Within r²SCAN+rVV10, C4H11Br2N in Pnma, No. 62 is found to have an electron DOS effective mass of 4.5 m₀, a conduction band effective density of states Nc at 300 K of 2.4e+20 per cm³, a spacing of the two lowest CBs of 0.00 eV, a mh of 10 m₀, a valence band DOS mass of 9.5 m₀ and an effective density of states at the valence band edge at 300 K of 7.4e+20 per cm³.
Within r²SCAN+rVV10 shifted to the HSE06 gap, C9H10O2 in P21, No. 4 is found to have a static index of refraction (electronic only) of 1.71, an optical dielectric constant of 2.92, a n at 589 nm of 1.74, a Δn (long-wavelength limit) of 0.177, a 589 nm birefringence of 0.200 and a constringence of 29.
Within r²SCAN, DyCu2Si2 in I4/mmm, No. 139 is found to have a mean interband ε″ (800–2500 nm) of 18.
Within r²SCAN shifted to the HSE06 gap, Na2Si2S5 in Cmcm, No. 63 is found to have a n (E ∥ a, λ = 589 nm) of 2.12, a n (E ∥ b, λ = 589 nm) of 2.10 and a refractive index n in the crystallographic c direction at λ = 589 nm of 2.09.
HfV6P4 in P-6m2 was studied in r²SCAN, where its fractional change in magnetic moment per fractional change in volume equals 6.35 and its bulk modulus (K) equals 184 GPa.
LiMn2O2(PO4)2 in P1, No. 1 was studied in r²SCAN+U shifted to the HSE06 gap, where its theoretical excess of the optical onset over the energy gap equals 0.06 eV, its direct absorption onset at α = 10 μm⁻¹ equals 2.69 eV, its optical absorption coefficient for vertical transitions at a wavelength of 589 nm equals 0.00 per μm and its η_max of an ideal 0.5 μm thick solar cell (direct transitions only) equals 8.9 %.
La3NiAl2O9 in P-3m1, No. 164 was studied in r²SCAN+U, where its width of the hyperbolic frequency range equals 0.31 eV and its mean interband ε″ (800–2500 nm) equals 2.6.
Within r²SCAN, Sr3Au4Zn2 in C2/m is found to have an Au–Zn nearest-neighbor distance of 2.61 Å and a Sr–Au nearest-neighbor distance of 3.18 Å.